Calculations on intermetallic CaYIr₂Ga in Imm2, no. 44 with HSEsol yield a calculated band gap of 0.00 eV.

With DFT-r2SCAN, we obtain for a Cs atom occupying a Rb lattice site (Cs_Rb) in Rb₂MnBr₄ (rubidium manganese bromide) in I4/mmm, no. 139 (1 out of 8) a substitution energy of -0.13 eV.

Calculations on intermetallic Nb₂WMo₄ in R3m, no. 160 with BLYP yield a density of states within about 0.4 eV of the Fermi level of 0.547 states/eV per atom.

Calculations on the (10-10) surface of CeSn in P63/mmc (15.1 Å film) with BEEF-vdW yield a work function of 4.37 eV.

With DFT-HSE06, we obtain for the ordered Ga₀.₅Al₀.₅P (001) surface in P2₁/m, no. 11 (film 12.9 angstroms in thickness) a mean distance to the nearest neighbour of 2.325 Å, a distance between the film's outermost nuclei of 11.51 Å and a shortest distance between two atoms of 2.235 Å.

With DFT-r2SCAN, we obtain for the intermetallic ZrV₂Ru₃ (110) surface in P4/mmm, no. 123 (film 6.3 angstroms in thickness) a mean distance to the nearest neighbour of 2.554 Å, a distance between the film's outermost nuclei of 4.795 Å and a shortest distance between two atoms of 2.479 Å.

With r²SCAN+D3(BJ), we obtain for a neutral vacant Se site (Va_Se) (site 1 of 4) in ordered In₀.₂₅Ga₀.₇₅Se in Pmm2, no. 25 (supercell size: 32 atoms, reference: pure elements) (remark: doubtful: it includes the strain energy of another functional's geometry) a formation energy of 3.52 eV.

With DFT-r2SCAN, we obtain for YMnVSi₂ (yttrium manganese vanadium silicide) in I4̄m2, no. 119 (remark: doubtful; without LO-TO splitting) a highest zone-center phonon of 409 cm-1.